DFT results

* amorphous In-Ga-Zn-O (In:Ga:Zn = 4:2:3), O atom (bonded to 1 In, 1 Ga and 1 Zn; to 3 In and 1 Zn without the defect; 2.40 Å from the defect) at interstitial H (charge -1; as a hydroxyl; nearest metals In at 2.4 Å, In at 2.5 Å, Ga at 2.9 Å, Ga at 2.9 Å and In at 3.1 Å): DFT-r2SCAN (remark: not checked against measurements; a learned potential made the glass; it may ionize in a larger cell; metals trap two of the electrons, and in HSE06 such forms are almost never as stable as charge +1; includes a lasting rearrangement of the glass; without the cell's charged background, about 0.2 eV higher per unit of positive charge; with the core hole its sign may differ) O 1s binding energy shift in the initial-state approximation, relative to the O mean in the pristine film -0.39 eV, initial-state O 1s core-level binding energy shift relative to the same atom in the defect-free structure -0.32 eV
* amorphous phase of InGaZnO<sub>4</sub> (270 K/ps quench), O atom (bonded to 2 In and 1 Ga; 3.93 Å from the defect) at interstitial H (charge -1; as H on metal; nearest metals Zn at 1.7 Å, In at 1.9 Å, Zn at 2.6 Å, Ga at 2.8 Å and Ga at 3.0 Å): DFT-r2SCAN (remark: not checked against measurements; a learned potential made the glass; usually not the lowest form at this charge; without the cell's charged background, about 0.2 eV higher per unit of positive charge; with the core hole its sign may differ) O 1s binding energy shift in the initial-state approximation, relative to the O mean in the pristine film -0.39 eV, initial-state O 1s core-level binding energy shift relative to the same atom in the defect-free structure -0.21 eV
* amorphous In-Ga-Zn-O (In:Ga:Zn = 1:2:1), O atom (bonded to 2 Ga and 1 Zn; 3.17 Å from the defect) at an O vacancy (charge +2; the missing O was bonded to 3 Ga; nearest metals Ga at 2.5 Å, Ga at 2.7 Å, Ga at 3.3 Å, Zn at 3.3 Å and Zn at 3.4 Å): DFT-r2SCAN (remark: not checked against measurements; a learned potential made the glass; includes a lasting rearrangement of the glass; without the cell's charged background, about 0.2 eV higher per unit of positive charge; with the core hole its sign may differ) O 1s binding energy shift in the initial-state approximation, relative to the O mean in the pristine film -0.59 eV, initial-state O 1s core-level binding energy shift relative to the same atom in the defect-free structure -0.04 eV
* amorphous In2O3, O atom (bonded to 4 In; 3.88 Å from the defect) (the lower in shift of 2 such) at interstitial H (charge -1; as a hydroxyl; nearest metals In at 2.6 Å, In at 2.7 Å, In at 2.8 Å, In at 2.9 Å and In at 3.0 Å): DFT-r2SCAN (remark: not checked against measurements; a learned potential made the glass; metals trap two of the electrons, and in HSE06 such forms are almost never as stable as charge +1; includes a lasting rearrangement of the glass; without the cell's charged background, about 0.2 eV higher per unit of positive charge; with the core hole its sign may differ) O 1s binding energy shift in the initial-state approximation, relative to the O mean in the pristine film -0.05 eV, initial-state O 1s core-level binding energy shift relative to the same atom in the defect-free structure -0.19 eV
* amorphous In-Ga-Zn-O (In:Ga:Zn = 2:1:1), O atom (bonded to 1 In, 2 Ga and 1 Zn; 3.06 Å from the defect) at an O vacancy holding one H (charge +1; as H on metal; the missing O was bonded to 2 Ga and 1 Zn; nearest metals Ga at 1.9 Å, Zn at 1.9 Å, Ga at 2.4 Å, Ga at 2.4 Å and Ga at 3.4 Å): DFT-r2SCAN (remark: not checked against measurements; a learned potential made the glass; without the cell's charged background, about 0.2 eV higher per unit of positive charge; with the core hole its sign may differ) O 1s binding energy shift in the initial-state approximation, relative to the O mean in the pristine film 0.80 eV, initial-state O 1s core-level binding energy shift relative to the same atom in the defect-free structure 0.05 eV
* amorphous In-Ga-Zn-O (In:Ga:Zn = 4:1:1), O atom (bonded to 2 In and 2 Zn; 3.71 Å from the defect) at interstitial H (charge -1; as a hydroxyl; nearest metals In at 2.3 Å, Zn at 2.4 Å, In at 2.5 Å, Zn at 2.5 Å and In at 2.7 Å): DFT-r2SCAN (remark: not checked against measurements; a learned potential made the glass; it may ionize in a larger cell; metals trap two of the electrons, and in HSE06 such forms are almost never as stable as charge +1; without the cell's charged background, about 0.2 eV higher per unit of positive charge; with the core hole its sign may differ) O 1s binding energy shift in the initial-state approximation, relative to the O mean in the pristine film -0.08 eV, initial-state O 1s core-level binding energy shift relative to the same atom in the defect-free structure 0.09 eV
* amorphous In-Ga-Zn oxide (In:Ga:Zn = 1:1:2), O atom (bonded to 1 Ga and 2 Zn; 2.50 Å from the defect) at interstitial H (charge -1; as H on metal; nearest metals Zn at 1.7 Å, In at 2.0 Å, Zn at 2.5 Å, Ga at 3.1 Å and Zn at 3.1 Å): DFT-r2SCAN (remark: not checked against measurements; a learned potential made the glass; usually not the lowest form at this charge; without the cell's charged background, about 0.2 eV higher per unit of positive charge; with the core hole its sign may differ) O 1s binding energy shift in the initial-state approximation, relative to the O mean in the pristine film -0.40 eV, initial-state O 1s core-level binding energy shift relative to the same atom in the defect-free structure -0.12 eV
* a-InGaO (In:Ga = 1:1), O atom (bonded to 1 In and 2 Ga; 3.79 Å from the defect) at interstitial H (charge +1; as a hydroxyl; nearest metals Ga at 2.4 Å, In at 2.7 Å, In at 2.8 Å, Ga at 3.1 Å and Ga at 3.3 Å): DFT-r2SCAN (remark: not checked against measurements; a learned potential made the glass; without the cell's charged background, about 0.2 eV higher per unit of positive charge; with the core hole its sign may differ) O 1s binding energy shift in the initial-state approximation, relative to the O mean in the pristine film 0.30 eV, initial-state O 1s core-level binding energy shift relative to the same atom in the defect-free structure 0.12 eV
* amorphous In-Zn oxide (In:Zn = 1:1), O atom (bonded to 1 In and 3 Zn; 2.53 Å from the defect) at an O vacancy holding two H (charge 0; as two H on metals; the missing O was bonded to 4 In; nearest metals In at 2.1 Å, In at 2.2 Å, In at 2.2 Å, In at 2.3 Å and Zn at 3.5 Å): DFT-r2SCAN (remark: not checked against measurements; a learned potential made the glass; with the core hole its sign may differ) O 1s binding energy shift in the initial-state approximation, relative to the O mean in the pristine film -0.16 eV, initial-state O 1s core-level binding energy shift relative to the same atom in the defect-free structure -0.16 eV
* amorphous In-Ga-Zn oxide (In:Ga:Zn = 3:1:1), O atom (bonded to 2 In, 1 Ga and 1 Zn; 3.40 Å from the defect) at interstitial H (charge -1; as a hydroxyl; nearest metals Ga at 2.4 Å, Zn at 2.7 Å, Ga at 2.8 Å, Zn at 2.8 Å and Zn at 3.0 Å): DFT-r2SCAN (remark: not checked against measurements; a learned potential made the glass; it may ionize in a larger cell; metals trap two of the electrons, and in HSE06 such forms are almost never as stable as charge +1; includes a lasting rearrangement of the glass; without the cell's charged background, about 0.2 eV higher per unit of positive charge; with the core hole its sign may differ) O 1s binding energy shift in the initial-state approximation, relative to the O mean in the pristine film -0.28 eV, initial-state O 1s core-level binding energy shift relative to the same atom in the defect-free structure -0.16 eV
* amorphous In-Ga-Zn oxide (In:Ga:Zn = 3:1:2), O atom (bonded to 2 In and 1 Zn; to 3 In and 1 Zn without the defect; 2.50 Å from the defect) at an O vacancy holding one H (charge +1; as H on metal; the missing O was bonded to 3 In; nearest metals In at 2.1 Å, In at 2.2 Å, In at 2.6 Å, Zn at 3.3 Å and Zn at 3.5 Å): DFT-r2SCAN (remark: not checked against measurements; a learned potential made the glass; without the cell's charged background, about 0.2 eV higher per unit of positive charge; with the core hole its sign may differ) O 1s binding energy shift in the initial-state approximation, relative to the O mean in the pristine film 0.00 eV, initial-state O 1s core-level binding energy shift relative to the same atom in the defect-free structure -0.06 eV
* a-InGaO (In:Ga = 1:2), O atom (bonded to 2 In and 2 Ga; 3.15 Å from the defect) at interstitial H (charge +1; as a hydroxyl; nearest metals Ga at 2.4 Å, Ga at 2.5 Å, In at 2.6 Å, In at 2.9 Å and In at 3.1 Å): DFT-r2SCAN (remark: not checked against measurements; a learned potential made the glass; without the cell's charged background, about 0.2 eV higher per unit of positive charge; with the core hole its sign may differ) O 1s binding energy shift in the initial-state approximation, relative to the O mean in the pristine film 0.57 eV, initial-state O 1s core-level binding energy shift relative to the same atom in the defect-free structure 0.07 eV
* a-InGaO (In:Ga = 2:1), O atom (bonded to 3 In and 1 Ga; 2.82 Å from the defect) at an O vacancy holding two H (charge 0; as two H on metals; the missing O was bonded to 3 In and 1 Ga; nearest metals Ga at 1.9 Å, In at 2.2 Å, In at 2.3 Å, In at 2.5 Å and In at 3.4 Å): DFT-r2SCAN (remark: not checked against measurements; a learned potential made the glass; with the core hole its sign may differ) O 1s binding energy shift in the initial-state approximation, relative to the O mean in the pristine film 0.31 eV, initial-state O 1s core-level binding energy shift relative to the same atom in the defect-free structure -0.03 eV
* amorphous In-Ga-Zn-O (In:Ga:Zn = 2:2:1), O atom (bonded to 1 In, 1 Ga and 1 Zn; 2.09 Å from the defect) at interstitial H (charge -1; as a hydroxyl; nearest metals Ga at 2.7 Å, Zn at 2.7 Å, In at 2.9 Å, In at 2.9 Å and In at 3.1 Å): DFT-r2SCAN (remark: not checked against measurements; a learned potential made the glass; metals trap two of the electrons, and in HSE06 such forms are almost never as stable as charge +1; without the cell's charged background, about 0.2 eV higher per unit of positive charge; with the core hole its sign may differ) O 1s binding energy shift in the initial-state approximation, relative to the O mean in the pristine film 0.23 eV, initial-state O 1s core-level binding energy shift relative to the same atom in the defect-free structure 0.27 eV
* amorphous In-Ga-Zn-O (In:Ga:Zn = 1:3:6), O atom (bonded to 1 Ga and 2 Zn; 3.27 Å from the defect) at an O vacancy (charge 0; the missing O was bonded to 1 Ga and 2 Zn; nearest metals Ga at 1.5 Å, Zn at 1.6 Å, Zn at 2.6 Å, Ga at 2.9 Å and Zn at 3.7 Å): DFT-r2SCAN (remark: not checked against measurements; a learned potential made the glass; includes a lasting rearrangement of the glass; with the core hole its sign may differ) O 1s binding energy shift in the initial-state approximation, relative to the O mean in the pristine film -1.10 eV, initial-state O 1s core-level binding energy shift relative to the same atom in the defect-free structure -0.49 eV
* amorphous In-Ga-Zn oxide (In:Ga:Zn = 5:1:6), O atom (bonded to 3 In; to 3 In and 1 Zn without the defect; 2.25 Å from the defect) at an O vacancy (charge +2; the missing O was bonded to 4 In; nearest metals In at 1.7 Å, In at 2.1 Å, In at 2.3 Å, In at 2.5 Å and Zn at 3.2 Å): DFT-r2SCAN (remark: not checked against measurements; a learned potential made the glass; includes a lasting rearrangement of the glass; without the cell's charged background, about 0.2 eV higher per unit of positive charge; with the core hole its sign may differ) O 1s binding energy shift in the initial-state approximation, relative to the O mean in the pristine film -0.06 eV, initial-state O 1s core-level binding energy shift relative to the same atom in the defect-free structure 0.42 eV